{"formula": "Ga2AlPAs2", "sg": "P3m1", "case": "+0.75% biaxial strain in the (11-20) plane", "xc": "LDA", "m_e* [mₑ]": 0.06}
{"formula": "Sn3GeO8", "sg": "C2/m", "case": "-4.5% uniaxial strain along [100], other dimensions held", "xc": "PBE", "m_e* [mₑ]": 0.20}
{"formula": "h-BN", "case": "+3.38% shear strain between [11-20] and [1-100]", "xc": "rev-vdW-DF2", "m_e* [mₑ]": 0.52}
{"formula": "InGa5N6", "sg": "P3m1", "xc": "LDA", "m_e* [mₑ]": 0.13}
{"formula": "AlBAs2", "sg": "I2_12_12_1", "case": "-3% uniaxial strain along [001]", "xc": "r2SCAN", "m_e* [mₑ]": 0.36}
{"formula": "Ga4Se3S", "sg": "P3m1", "case": "-2% biaxial strain in the (0001) plane", "xc": "PBE+D3(BJ)", "m_e* [mₑ]": 0.43}
{"formula": "ZnBi2Te4", "case": "sheet, +3.6% biaxial strain in its plane", "xc": "GLLB-SC", "m_e* [mₑ]": 0.10}
{"formula": "WMoO4", "sg": "Cm", "xc": "rev-vdW-DF2", "remark": "doubtful", "m_e* [mₑ]": 0.64}
{"formula": "In6AlP7", "sg": "I-4m2", "case": "+3% biaxial strain in the (001) plane", "xc": "LDA", "m_e* [mₑ]": 0.07}
{"formula": "BaSrZr2O6", "sg": "Amm2", "case": "+3.6% biaxial strain in the (001) plane, other dimensions held", "xc": "PBEsol", "remark": "doubtful", "m_e* [mₑ]": 0.61}
{"formula": "GaTe", "case": "sheet, +6% uniaxial strain in its plane, at right angles to a shortest lattice vector, other dimensions held", "xc": "PBE", "m_e* [mₑ]": 0.11}
{"formula": "Zn2SeTe", "sg": "P3m1", "xc": "mBJ", "m_e* [mₑ]": 0.20}
{"formula": "Sr2HfPbO6", "sg": "Pmm2", "xc": "PBEsol", "m_e* [mₑ]": 0.26}
{"formula": "beta-Hg2MoO4", "case": "+2.4% uniaxial strain along [001], other dimensions held", "xc": "LDA", "remark": "doubtful", "m_e* [mₑ]": 1.03}
{"formula": "InAlP2", "sg": "P3m1", "case": "on the lattice of InGaP2", "xc": "optB88-vdW", "m_e* [mₑ]": 0.39}
{"formula": "PbZnSSe", "sg": "P3m1", "case": "+0.75% uniaxial strain along [1-100]", "xc": "PBE+D3(BJ)", "remark": "doubtful: the gap is so narrow that the bands may be inverted", "m_e* [mₑ]": 0.11}